With PBEsol, we obtain for In2GaSb3 in P3m1 an enthalpy of formation of -0.07 eV atom⁻¹. Calculations on Li₃Ag₅ in P3m1, trigonal with PBE yield an enthalpy of formation of -0.09 eV atom⁻¹. With PBE, we obtain for TaVCrC in P3̄m1, trigonal (remark: doubtful: it includes the strain energy of another functional's geometry) an enthalpy of formation of -0.06 eV atom⁻¹. Calculations on Mg₃SiGe₂N₆ in P31m, trigonal (P31m-type order, 33% pairs of dissimilar atoms) with PET-OMat-S (machine-learned potential) yield an enthalpy of formation of -0.58 eV atom⁻¹. Calculations on Al₄N₃Sb in P3m1, trigonal with r2SCAN (remark: doubtful: it includes the strain energy of another functional's geometry) yield an enthalpy of formation of -0.79 eV atom⁻¹. Calculations on W2Pt in Fm-3m with PBEsol yield an enthalpy of formation of 0.93 eV atom⁻¹. Calculations on BiSbO₄ (bismuth antimonate) in I4₁/a, tetragonal with PBE yield an enthalpy of formation of -1.29 eV atom⁻¹. Calculations on Zr₃Si₃N₈ in R3, rhombohedral with PBE (remark: doubtful: it includes the strain energy of another functional's geometry) yield an enthalpy of formation of -1.08 eV atom⁻¹. With LDA, we obtain for Re₂Se₄Cl₅ in P1, triclinic (remark: doubtful: it includes the strain energy of another functional's geometry) an enthalpy of formation of -0.38 eV atom⁻¹. With LAK, we obtain for WVGe₂Si₂ in P4mm, tetragonal (remark: doubtful: it includes the strain energy of another functional's geometry) an enthalpy of formation of -0.05 eV atom⁻¹. With PBE+D2, we obtain for B-niobium pentoxide in C2/c, monoclinic (remark: doubtful: it includes the strain energy of another functional's geometry) an enthalpy of formation of -2.70 eV atom⁻¹. Measurements on Nb2O5 (phase not stated) find a formation enthalpy of -1901 kJ/mol (298 K). Calculations on CrV4TaO12 in Cmmm with PBE yield an enthalpy of formation of -2.40 eV atom⁻¹.